Computed values

According to r²SCAN+rVV10, Sc$_{3}$AlC$_{3}$ (#51) has a volume of 14.5 Å^3/atom.
At the the study of doping limits (r²SCAN, against HSE06's band edges) level, K$_{3}$Tl$_{3}$SnO$_{8}$ (#166) shows a CBM energy minus n-type Fermi-level pinning energy of 0.30 eV and a p-type Fermi level limit above E$_{v}$ of 1.41 eV.
According to DD-RSH-CAM with spin-orbit coupling, TiSnO4 (Cmmm) has a theoretical energy band gap of 4.49 eV.
At the HSE06 level, Ag2HgSnTe2Se2 (C2, monoclinic) shows a theoretical smallest valence-to-conduction band separation at the same k-point of 0.52 eV and a theoretical band gap in the presence of spin-orbit coupling of 0.34 eV.
According to r2SCAN, LiScSe$_{2}$ (#166) has a theoretical energy band gap of 1.47 eV.
According to r2SCAN, Ca$_{3}$Mo$_{2}$O$_{7}$ (#36) has a D$_{calc}$ of 4.67 g/cm3, an energy relative to competing phases of 44 meV per atom and an E$_{coh}$ of 5.82 eV atom⁻¹.
According to r²SCAN+rVV10, a neutral vacancy on the Ag sublattice in Ag$_{2}$HgGeTe$_{2}$S$_{2}$ (#5) has a change in net magnetic moment per vacancy of 0.00 μ_B.
At the r2SCAN level, the (111) face of La$_{3}$SiO$_{2}$N$_{3}$ (#42) (remark: may be polar) shows a surface energy γ of 1.50 J/m^2.